Calculated properties

When the (Ca_La + N_O) complex in rhombohedral lanthanum aluminum oxide (in its lowest form at each charge) is calculated with HSE06 (remark: rough, as the host's stress is far from linear; depends on the cell's size; not checked against measurements), the pressure coefficient of ε(+3/+2) − E_V is -17 meV/GPa and the d(E_C − E_T)/dp, +3/+2 level is 8 meV/GPa.